DFT results

According to r2SCAN+rVV10, rhombohedral K4ScNp3Se8 (R-3m) has an electrons per atom (filled shells, Se 4p) of 4.8 and a band centre from the valence band top (filled shells, Se 4p) of -2.89 eV.
According to r2SCAN+rVV10, orthorhombic NaLiHgBr4 (Imma) has an electron density of states mass of 0.29 m_e, an effective density of conduction states at 300 K of 3.8e+18 per cm³, a distance to the next conduction band of 0.18 eV, a hole mass of 1.8 m_e, a hole density of states mass of 3.5 m_e and an effective density of valence states at 300 K of 1.6e+20 per cm³.
At the r2SCAN meta-GGA level, orthorhombic Hf3Zr2Mn (Cmmm) shows an elastic constant (C11) of 203 GPa, an elastic constant (C12) of 71.2 GPa, an elastic constant (C13) of 69.4 GPa, an elastic constant (C22) of 199 GPa, an elastic constant (C23) of 68.0 GPa and an elastic constant (C33) of 219 GPa.
At the r2SCAN+U level, monoclinic Na2Ni(AsO4)(CO3) (P21/m) shows an electron density of states mass of 4.1 m_e, an effective density of conduction states at 300 K of 2.1e+20 per cm³, a distance to the next conduction band of its spin of 0.08 eV, a distance to the conduction bottom of the other spin of 2.27 eV, a hole mass of 2.2 m_e and a hole density of states mass of 3.7 m_e.
At the r2SCAN meta-GGA level, LaYSn6 (P4/mmm) shows a nearest neighbours (Sn–Sn) of 3.31 Å, a nearest neighbours (Y–Sn) of 3.31 Å and a nearest neighbours (La–Sn) of 3.37 Å.
According to r2SCAN meta-GGA, Hf4C3N (R-3m) has a reflectance (450 nm) of 36 %, a reflectance (550 nm) of 31 %, a reflectance (633 nm) of 28 % and a reflectance (650 nm) of 29 %.
At the r2SCAN+rVV10 level, tetragonal Ca4Pd3Bi8 (P-4m2) shows a colour CIELAB (L*) of 86, a colour CIELAB (a*) of -4, a colour CIELAB (b*) of 19 and a colour CIELAB (C*) of 20.
At the r2SCAN meta-GGA level, monoclinic AgZn4Ga3 (C2/m) shows a permittivity at 633 nm (ε1) of -31 and a permittivity at 633 nm (ε2) of 27.
According to r2SCAN+U, monoclinic BaCoTaO5 (C2/c) (remark: elastically unstable) has an elastic constant (C11) of 154 GPa, an elastic constant (C12) of 67.5 GPa, an elastic constant (C13) of 89.2 GPa, an elastic constant (C22) of 260 GPa, an elastic constant (C23) of 96.6 GPa and an elastic constant (C33) of 237 GPa.
According to r2SCAN+U+rVV10, orthorhombic Tl3Ni2F7 (Cmmm) has a Neel temperature of 111 K, a mean field temperature of 209 K, a Curie Weiss temperature of -219 K, a magnon bandwidth of 54 meV and a fastest magnon speed of 22 km/s.
According to r2SCAN meta-GGA, LaAu3F12 (R-3c) has a gap slope with pressure of 26.7 meV/GPa, a calculated gap slope with log volume of -0.76 eV, a calculated least direct gap slope with log volume of -0.75 eV and a hydrostatic bulk modulus of 28.5 GPa.
At the r2SCAN meta-GGA level, Sc5Ga5Al2 (C2/m) shows an interband ε2 (3 eV) of 15 and an interband ε2 (5 eV) of 11.